formula & symmetry & system & theory & remark & mean electron mass [m_e] \\
\hline
Ge$_{2}$PBr & Pmn2$_{1}$ & - & DFT-PBE & doubtful: the k-points may have missed a band edge, or a crossing of bands & 0.28 \\
Hf2ZrTi2S10 & C2 & - & rev-vdW-DF2 & doubtful: the gap is so narrow that the bands may be inverted & 0.57 \\
cubic AlP & - & - & PBE+D3(BJ) & - & 0.32 \\
InGaS$_{2}$ & P-3m1 & 2D slab, thickness of 3 layers & r2SCAN+D3(BJ) & - & 0.21 \\
WMoS$_{4}$ & Cm & 2D slab, thickness of 2 layers & PBE+D3(BJ) & doubtful & 0.78 \\
ZrGeSi4O12 & C222 & - & DFT (r2SCAN) & - & 0.60 \\
HfPtSSe3 & Pm & sheet, 1 layer & DFT (LDA) & - & 0.41 \\
Cs$_{4}$LiAgV$_{2}$O$_{8}$ & Cm & - & DFT-PBE & doubtful & 3.92 \\
β-ZrNCl & - & - & DFT (r2SCAN) & - & 0.81 \\
Cr2I3Br3 & - & sheet & DFT-PBE & doubtful & 5.24 \\
HfSSe & P3m1 & sheet, 2 layers & DFT (r2SCAN) & - & 0.40 \\
Bi6Sb2SeSTe10 & No. 1 & - & PBE+D3(BJ) & doubtful: the gap is so narrow that the bands may be inverted & 0.13 \\